Simulation summary

[revPBE] HfTeS, isolated sheet (remark: doubtful: it includes the strain energy of another functional's geometry): mixing energy relative to isostructural HfS2 and HfTe2 sheets = 20.61 meV atom⁻¹